Simulation summary

| formula | symmetry | case | method | remark | result |
|---|---|---|---|---|---|
| Ta$_2$CrFe | P4$_2$/mmc | - | revTPSS | - | net spin moment 0.05 μB/atom |
| MgZn$_4$S$_3$Se$_2$ | R3m | - | LAK | - | effective mass of electrons 0.20 mₑ |
| Ba2ScBiN6 | P4/mmm | +2.4% uniaxial strain along [110], other dimensions held | DFT-r2SCAN | - | mean nearest-neighbour (NN) spacing 2.340 Å; minimum distance from Sc to its nearest neighbors 2.127 Å; maximum distance from Sc to its first-shell neighbors 2.196 Å |
| Ga$_2$Al$_5$As$_4$Bi$_3$ | R3m | - | DFT-r2SCAN | - | computed energy band gap 0.00 eV |
| Mg$_2$SnZnO$_4$ | P2/m | - | BLYP+D3 | - | directionally averaged hole effective mass (harmonic mean) 0.888 mₑ |
| Mg$_2$AlSbN$_4$ | Pmn2$_1$ | +1.5% uniaxial deformation along [001], cell otherwise fixed | DFT-r2SCAN | - | computed direct band gap 2.170 eV |
| ScGaNb$_2$O$_8$ | P$\bar{1}$ | under biaxial strain of +3% in the (010) plane | DFT-r2SCAN | doubtful | effective mass of electrons 2.43 mₑ |
| ordered W$_{0.5}$Mo$_{0.5}$Ru | P4/mmm | - | SevenNet-l3i5 (machine-learned potential) | - | bulk modulus K 271 GPa |
| MnFe2Si | Fm-3m | +2% biaxial strain in the (001) plane | DFT-r2SCAN | - | N(E) within ~0.2 eV of E$_F$ 0.876 states/eV per atom; mean Fermi speed 3.171 10⁵ m/s; spin polarization near E$_F$ -33.43 %; largest local spin magnetic moment μ$_{spin}$ 2.639 μ_B |
| TiAg | Pm$\bar{3}$m | - | EAM (force field) | - | energy difference ΔE with respect to the P4/mmm phase 50.08 meV/atom |
| ScPd2Ga | Cmcm | - | DFT-PBEsol | - | N(E) within ~0.2 eV of E$_F$ 0.478 states/eV per atom; polycrystalline shear modulus in the Voigt-Reuss-Hill approximation 44.79 GPa; VRH-averaged elastic modulus E 121.2 GPa; ν$_{VRH}$ 0.353; polycrystalline longitudinal sound velocity 4.838 km s⁻¹; aggregate shear-wave velocity V$_S$ 2.305 km s⁻¹ |
| Zr$_2$PtS$_6$ | P$\bar{3}$1m | under biaxial strain of +1% in the (0001) plane | r²SCAN+D3(BJ) | - | photon energy at which the absorption coefficient reaches 10 μm⁻¹ 1.752 eV; spectral reflectance at 589 nm 40.23 %; refractive index n (λ = 589 nm) 3.821; imaginary refractive index (589 nm) 1.527; refractive index n (λ = 193 nm) 1.775; imaginary refractive index (193 nm) 1.667 |